Simulation summary

## OH-terminated α-cristobalite SiO2(101) with 4.9 OH nm⁻² as single silanols, reaction Y-O-H* + TiCl4 → Y-O-TiCl3* + HCl (next cycle's ligand exchange; following O-H* + YCp3 → O-Y(C5H5)2* + CpH and then O-Y(C5H5)2* + H2O → O-Y(C5H5)(OH)* + CpH and then O-Y(C5H5)(OH)* + H2O → O-Y(OH)2* + CpH; the grafted Y is bonded to three O and one OH of the surface), in-plane supercell area of 1.63 nm²
r²SCAN+rVV10 results
remark: a surface group had already gained or lost an atom, unlike in the equation; the starting fragment isn't quite the equation's
calculated band gap of the thin slab before the reaction step (surface states included): 5.63 eV
calculated thin-slab band gap including surface states at the transition state: 2.69 eV
calculated gap between the highest occupied and lowest unoccupied levels of the reacted thin slab (surface states included, any gaseous product removed): 3.79 eV